Crystal & Space group & System & Functional & Remark & Result \\
\hline
tetrakis(dimethylamido)hafnium adsorbed on bare Ru(10-10) & - & coverage 1.09 per nm², intact & r2SCAN+rVV10 & - & deformation energy of the substrate 0.29 eV; distortion energy of the adsorbate, E_dist,ads 2.47 eV; interaction term of the adsorption energy, with adsorbate and surface in their deformed geometries -7.47 eV; nonlocal vdW term of the adsorption energy -1.52 eV \\
reaction AlH2(N(CH3)3)* → AlH(N(CH3)3)* + H* on Al/Cu-terminated θ-CuAl2(101) & - & - & r2SCAN+rVV10//rev-vdW-DF2 & this method puts whole depositions too far uphill & ΔE_rxn (species adsorbed separately) -0.39 eV \\
O vacancy with 2 N in place of 2 O beside it near the interface of monoclinic HfO2(001) on amorphous SiO2 & - & 0.7 Å into the monoclinic HfO2 from interface 1 & HISS & one site in one model; the same calculation in HSE06 missed its lab check & CTL (0/-1) relative to the m-HfO₂ VBM 5.37 eV \\
carborundum & F-43m, no. 216 & F substituting for C at the C-core Lomer edge dislocation, Burgers vector 1/2⟨110⟩, line along ⟨110⟩, glide plane (001), core structure: 5/7 ring, one defect per 12.3 Å of line & HSE06 on r2SCAN geometries & the same calculation in r2SCAN missed its lab check in Si; may be much too strong, as the cell's other dislocations add to the shear; the crystal between the cell's cores is strongly sheared & E_b to the dislocation (E_b > 0 attractive), E_F − E_VBM = 0.34 eV 1.09 eV; E_b to the dislocation (E_b > 0 attractive), E_F − E_VBM = 2.18 eV 2.83 eV \\
wurtzite Zn0.67Mg0.33O with Ga on 4.17% of the cation sites and compensating vacancies on 2.08% of the cation sites & - & stress-free, one quasi-random Zn29Mg16Ga2O48 cell & GGA-PBEsol & not checked against measurements & lattice constant a 3.247 Å; unit-cell parameter c 5.169 Å \\
wurtzite gallium mononitride & P6₃mc, no. 186 & Cd–Cd complex (Cd_Ga–Cd_Ga), charge -1, spin 1/2, about Cs symmetry, nucleus: Cd with 4 N at 2.15 to 2.19 Å, part of the defect, 2.19 Å from the atom with the most spin, the higher in isotropic coupling's size of 2 such & DD-PBE0 on HSE06 geometries & the isotropic part lacks core polarization & isotropic hyperfine parameter a(¹¹¹Cd) 242 MHz; anisotropic ¹¹¹Cd hyperfine coupling constant b (A∥ = a + 2b) -29.0 MHz \\
rutile tin(IV) oxide & - & Zn–Sb complex (Zn_Sn–Sb_Sn), charge 0, spin 1/2, about Cs symmetry, nucleus: Zn with 6 O at 2.05 to 2.27 Å, part of the defect, 2.27 Å from the atom with the most spin & DD-PBE0 on HSE06 geometries & the isotropic part lacks core polarization & a_iso(⁶⁷Zn) -4.82 MHz; ⁶⁷Zn anisotropic hyperfine constant b (A∥ = a + 2b) -0.19 MHz \\
an O vacancy in amorphous In-Ga oxide (In:Ga = 3:1) & - & 180-atom sample no. 6 & DD-PBE0 + transition-state theory with r2SCAN prefactors & a learned potential made the glass; not checked against measurements; corrected for the glass's own relaxation & common logarithm of the defect's effective diffusion coefficient in cm² s⁻¹, 200 °C, E_F = E_C, trapping at charge 0 included -14.2 \\
Ge–Si bond cleavage in GeH₂(SiH₃)-SiH₃ (a cluster model of SiGe) by HF in aqueous solution & - & no further explicit waters, etchant at 1 mol/L, direct path with no adduct & ωB97M-V/SMD//B3LYP-D4 & this method missed its lab check; ωB97M-V's barriers for Ge and SiGe are far above those from measured etch rates & in vacuo electronic energy contribution to the free energy of activation at 25 °C 213.4 kJ/mol; solvation part of ΔG_act (continuum model, T = 25 °C) -43.5 kJ/mol; zero-point correction to the Gibbs free energy barrier at 25 °C -2.9 kJ/mol; finite-temperature enthalpy correction to the Gibbs free energy barrier (without ZPVE) at 25 °C -1.5 kJ/mol; -TΔS term in the Gibbs free energy barrier at 25 °C 30.1 kJ/mol \\
Al/Rh-terminated RhAl(110) with one Rh atom 4.3 Å below the surface replaced by Ir & - & - & BEEF-vdW on rescaled rev-vdW-DF2 geometries & the same calculation in rev-vdW-DF2 missed its lab check on pure metals; run without spin, though it may be magnetic & substitution energy E_sub (Ir on the Rh site, elemental solid reference states) 0.24 eV \\
interstitial H in a non-crystalline In-Ga-Zn mixed oxide (In:Ga:Zn = 10:1:1 by moles of metal) & - & mean over samples & HISS + transition-state theory with r2SCAN prefactors & a learned potential made the glass; the activation energy is too high, to judge by measurements & log10 D (cm²/s) at 100 °C, q = +1 -21.4; log10 D (cm²/s) at 200 °C, q = +1 -17.1; log10 D (cm²/s) at 300 °C, q = +1 -14.3; log10 D (cm²/s) at 400 °C, q = +1 -12.3 \\
non-crystalline SrTiO₃ & - & reaction Sr-O + HCl → Sr-Cl + H-O of one molecule with one Sr-O bond, at one 2.59 Å bond picked as typical, with the attacked Sr bonded to 7 O, and the leaving O to 1 Ti and 3 Sr at angles of 89°, 97° and 110° to the bond, in the product & r2SCAN+rVV10 & a learned potential made the glass; other bonds change too; the molecule falls apart with no barrier & distance between the attacked Sr and the leaving O 3.28 Å; Sr(attacked)–Cl(molecule) distance 2.97 Å; distance between the attacking molecule's chlorine and the transferring hydrogen 2.22 Å; d(O_leaving–H_transferred) 0.98 Å \\